Calculated properties

Compound  Space group  System  Functional  Remark  Result
nickel monoaluminide  Pm-3m  Pd substitutional on Al (Pd$_{\mathrm{Al}}$)  PBEsol on r2SCAN geometries  not checked against measurements  defect formation energy of dissolved Pd, chemical potentials fixed by bulk Pd and bulk Al 0.85 eV
a-InGaZnO$_{4}$ (low density, 5.53 g/cc)  -  O atom (bonded to 1 In and 2 Zn at 1.96 to 2.06 Å), non-defective cell, melt-quench realization 5  r2SCAN with semicore states  such values missed their lab check; a learned potential made the glass; the sign means little, as η is near 1  C_Q(¹⁷O) -5.19 MHz
MoOF$_{2}$/Mo(110)  -  -  detailed balance with unit sticking on RPBE//rev-vdW-DF2  the same calculation in rev-vdW-DF2 missed its lab check on binding energies; some starts fell apart, so it may be short-lived  log10(k$_{d}$/s⁻¹) for desorption at 200 °C -13.8; log10(k$_{d}$/s⁻¹) for desorption at 300 °C -8.3; log10(k$_{d}$/s⁻¹) for desorption at 400 °C -4.4
copper  Fm-3m  foreign Al atom on the (100) crystal face, unreconstructed vicinal (9 -1 1) surface, steps along [011], terrace width 11.4 Å, one Al per 7.6 Å of step length, Al substituting for a surface-layer Cu atom at the foot of the step  GGA-PBEsol  -  z − z(unrelaxed step edge) -1.60 Å; Δx from the unrelaxed step edge (+x towards the lower terrace) 1.38 Å; shortest Al-Cu interatomic distance 2.48 Å